Calculated properties

PdSi3P2 (space group #1) by r²SCAN => hole effective mass along a direction 18° from [101] 0.17 mₑ, hole effective mass along a direction 20° from [1−10] 0.48 mₑ, hole effective mass along a direction 16° from [11−1] 0.86 mₑ
Cr2CoNi (space group #47) by r²SCAN => DOS at EF 1.00 per eV per atom
Hf2TiSi2 (space group #127) by r²SCAN => volume 17 Å3/atom
Ni5PdTe12 (space group #12) by r2SCAN+rVV10 => average Bader volume of Ni 12.3 Å³, average Bader volume of Pd 17.9 Å³, average Bader volume of Te 28.9 Å³
NiRh14Ir (space group #38) by r²SCAN => 3d orbital population per Ni atom (occupied states) 8.7, centre of gravity of the occupied Ni 3d states with respect to the Fermi energy -2.20 eV, 4d orbital population per Rh atom (occupied states) 8.1, centre of gravity of the occupied Rh 4d states with respect to the Fermi energy -3.16 eV, 5d orbital population per Ir atom (occupied states) 7.8, centre of gravity of the occupied Ir 5d states with respect to the Fermi energy -3.66 eV
CaSnSe3 (space group #148), Mössbauer hyperfine parameters of 119Sn by r2SCAN+rVV10 => isomer shift at Sn nuclei (CaSnO3 or SnO2 standard) 1.37 mm/s, quadrupole splitting (QS) at the Sn site -0.01 mm/s, tin electric field gradient (Vzz) 0.09 ×10²¹ V/m², asymmetry parameter η of the Sn EFG tensor 0.00
Nb3InC (space group #63) by r²SCAN => indium electric field gradient (Vzz) 14.4 ×10²¹ V/m², asymmetry parameter η of the In EFG tensor 0.51, In quadrupolar coupling constant CQ (absolute value) 269 MHz, highest ν_NQR(In) 43.9 MHz, carbon electric field gradient (Vzz) 0.61 ×10²¹ V/m², asymmetry parameter η of the C EFG tensor 0.44
Li3Y2PaTe6 (space group #12) by r2SCAN+rVV10 => formation energy per atom -1.3 eV atom⁻¹
Ca4ScPd5 (space group #123) by r²SCAN => shear modulus 26.5 GPa, E 70.3 GPa, negative ratio of transverse to axial strain 0.33, crystallographic density Dx 5.90 g/cm3, bulk modulus of elasticity 68.2 GPa, universal anisotropy factor AU 0.16
HoPtSn (space group #189) by r²SCAN => 5d orbital population per Ho atom (occupied states) 2.1, centre of gravity of the occupied Ho 5d states with respect to the Fermi energy -2.93 eV, 5d orbital population per Pt atom (occupied states) 9.0, centre of gravity of the occupied Pt 5d states with respect to the Fermi energy -3.81 eV, 5s orbital population per Sn atom (occupied states) 1.3, centre of gravity of the occupied Sn 5s states with respect to the Fermi energy -8.13 eV
Cd3O2S (space group Cc) by r²SCAN => second-order elastic constant C44 15.4 GPa, second-order elastic constant C55 12.9 GPa, second-order elastic constant C66 21.6 GPa, second-order elastic constant C15 10.8 GPa, second-order elastic constant C25 -8.0 GPa, second-order elastic constant C35 -1.2 GPa
Ni2PdS4 (space group #227) by r²SCAN => ε2 at 3 eV excluding the intraband (Drude) term 13, ε2 at 5 eV excluding the intraband (Drude) term 3.0
As2Te2S (space group #2) by r2SCAN+rVV10 => average Bader volume of As 22.9 Å³, average Bader volume of Te 37.6 Å³, average Bader volume of S 26.5 Å³
bischofite (MgCl2·6H2O) by HSE06 => computed Eg (direct) 6.48 eV, computed Eg (with SOC) 6.47 eV
Nb2VIn (space group P4/mmm) by r²SCAN => ρλ product along the least favorable axis 31.2 ×10⁻¹⁶ Ω m²
MnNi5 (space group #38) by r²SCAN => shear modulus 83.0 GPa, E 217 GPa, negative ratio of transverse to axial strain 0.31, crystallographic density Dx 8.74 g/cm3, bulk modulus of elasticity 190 GPa, universal anisotropy factor AU 0.29
TlSnSbO6 (space group #102) by r²SCAN => bulk modulus B 185 GPa
C13H13N3O6 (space group #2) by r2SCAN+rVV10 => hole effective mass along a direction 20° from [1−10] 12 mₑ, hole effective mass along a direction 19° from [110] 33 mₑ
YPd7As2 (space group #139) by r²SCAN => ε′(633 nm) 3.9, absorptive part ε2 of the complex permittivity for 633 nm light 25
ZrTi2Ag (space group P4/mmm) by r²SCAN => volume 19 Å3/atom
Ga4SnO8 (space group #12) by r²SCAN => average Bader volume of Ga 7.9 Å³, average Bader volume of Sn 9.7 Å³, average Bader volume of O 13.5 Å³
CrSn(PO4)2 (space group #11) by r2SCAN+U => electron mass parallel to the b-axis 0.41 mₑ, electron m* at 8° relative to [10−1] 0.81 mₑ, electron m* at 29° relative to [101] 0.95 mₑ
LiAgSn2Cl6 (space group #146) by r2SCAN+rVV10 => density of states effective mass for electrons 4.3 mₑ, effective density of states in the conduction band at room temperature 2.2e+20 cm⁻³, spacing of the two lowest CBs 0.26 eV, hole eff. mass 5.8 mₑ, DOS effective mass m*_DOS (holes) 12 mₑ, effective DOS Nv (T = 300 K) 1e+21 cm⁻³
Sr2Pt6SnSi (space group C2/m) by r²SCAN => absorption cross section per unit volume of a small sphere in water from 400 to 700 nm 17 μm²/μm³, absorption cross section per unit volume of a small sphere in water from 700 to 1350 nm 5.8 μm²/μm³